Calculated properties

Within SevenNet-l3i5 (machine-learned potential), Al7N2P5 (space group R3m, #160) is found to have a single-crystal elastic constant C44 of 42.12 GPa, a Poisson's ratio ν_H in the Hill approximation of 0.326, an estimated Vickers hardness (empirical correlation) of 5.570 GPa, a polycrystalline longitudinal elastic wave velocity v_l of 7.535 km/s, a shear sound speed (polycrystalline) of 3.831 km/s and a Debye temperature derived from elastic moduli of 491.9 K.
Al2LiY3 (space group P4/mmm, #123) was studied in HSE06, where its single-crystal elastic constant C44 equals 50.61 GPa, its Poisson's ratio ν_H in the Hill approximation equals 0.203, its polycrystalline longitudinal elastic wave velocity v_l equals 5.064 km/s, its shear sound speed (polycrystalline) equals 3.092 km/s and its Debye temperature derived from elastic moduli equals 351.5 K.
Within PET-OMat-S (machine-learned potential), RuNiAgAl2 (space group I4mm) is found to have a single-crystal elastic constant C44 of 77.43 GPa, a Poisson's ratio ν_H in the Hill approximation of 0.293, a polycrystalline longitudinal elastic wave velocity v_l of 5.503 km/s, a shear sound speed (polycrystalline) of 2.978 km/s and a Debye temperature derived from elastic moduli of 411.2 K.
Within PBEsol, NbAu3Se4 (space group P-43m, #215) is found to have a single-crystal elastic constant C44 of 14.41 GPa, a Poisson's ratio ν_H in the Hill approximation of 0.280, a polycrystalline longitudinal elastic wave velocity v_l of 2.815 km/s, a shear sound speed (polycrystalline) of 1.556 km/s and a Debye temperature derived from elastic moduli of 172.3 K.
Within SevenNet-0 (machine-learned potential), PtPd5As (space group P4/mmm) is found to have a single-crystal elastic constant C44 of 48.20 GPa, a Poisson's ratio ν_H in the Hill approximation of 0.388, a polycrystalline longitudinal elastic wave velocity v_l of 4.238 km/s, a shear sound speed (polycrystalline) of 1.812 km/s and a Debye temperature derived from elastic moduli of 241.1 K.
Ba2SbZnN (space group P4/mmm, #123) was studied in optB88-vdW, where its single-crystal elastic constant C44 equals 20.83 GPa, its Poisson's ratio ν_H in the Hill approximation equals 0.273, its polycrystalline longitudinal elastic wave velocity v_l equals 3.782 km/s, its shear sound speed (polycrystalline) equals 2.112 km/s and its Debye temperature derived from elastic moduli equals 227.8 K.
HgBa2P2 (space group I4/mmm, #139) was studied in PBEsol, where its single-crystal elastic constant C44 equals 0.77 GPa and its Poisson's ratio ν_H in the Hill approximation equals 0.350.
TlMgGaCl6 (space group P312) was studied in PET-OMat-S (machine-learned potential), where its single-crystal elastic constant C44 equals 6.85 GPa, its Poisson's ratio ν_H in the Hill approximation equals 0.313, its polycrystalline longitudinal elastic wave velocity v_l equals 3.082 km/s, its shear sound speed (polycrystalline) equals 1.607 km/s and its Debye temperature derived from elastic moduli equals 174.7 K.